r²SCAN run on wurtzite AlN with 8.33% In on the cation sublattice, (0001)-oriented film at 0% biaxial strain, single Al44In4N48 special quasirandom structure (remark: not checked against measurements) finished: static relative permittivity ε_r normal to c at constant strain = 8.09, low-frequency dielectric constant for E ∥ c, clamped cell = 9.49
LDA run on wurtzite Al0.67Sc0.33N with 8.33% La on the cation sublattice, (0001)-oriented film at -3% biaxial strain, single Al28Sc16La4N48 special quasirandom structure (remark: not checked against measurements) finished: static relative permittivity ε_r normal to c at constant strain = 11.93, low-frequency dielectric constant for E ∥ c, clamped cell = 14.71
r2SCAN+rVV10 run on AlN (wurtzite, P6_3mc), (0001)-oriented film, +1% biaxial strain (remark: not checked against measurements) finished: static relative permittivity ε_r normal to c at constant strain = 7.92, low-frequency dielectric constant for E ∥ c, clamped cell = 9.34
r2SCAN+rVV10 run on wurtzite GaN co-doped with Mg (8.33% of cation sites) and Sn (8.33% of cation sites), σ = 0, single SQS configuration, Ga40Mg4Sn4N48 (remark: not checked against measurements) finished: static relative permittivity ε_r normal to c at constant strain = 9.89, low-frequency dielectric constant for E ∥ c, clamped cell = 11.14
r2SCAN+rVV10 run on wurtzite GaN co-doped with Ca (8.33% of cation sites) and Ge (8.33% of cation sites), σ = 0, single SQS configuration, Ga40Ca4Ge4N48 (remark: not checked against measurements) finished: static relative permittivity ε_r normal to c at constant strain = 10.08, low-frequency dielectric constant for E ∥ c, clamped cell = 11.08
PBEsol run on wurtzite ZnO with 25% Be on the cation sublattice, (0001)-oriented film at +1% biaxial strain, single Zn36Be12O48 special quasirandom structure (remark: not checked against measurements) finished: static relative permittivity ε_r normal to c at constant strain = 9.56, low-frequency dielectric constant for E ∥ c, clamped cell = 10.58
r²SCAN run on wurtzite AlN co-doped with Be (16.7% of cation sites) and Zr (16.7% of cation sites), σ = 0, single SQS configuration, Al32Be8Zr8N48 finished: static relative permittivity ε_r normal to c at constant strain = 10.87, low-frequency dielectric constant for E ∥ c, clamped cell = 15.28
HSE06 run on wurtzite AlN co-doped with Mg (16.7% of cation sites) and Si (16.7% of cation sites), σ = 0, single SQS configuration, Al32Mg8Si8N48 finished: static relative permittivity ε_r normal to c at constant strain = 8.05, low-frequency dielectric constant for E ∥ c, clamped cell = 9.36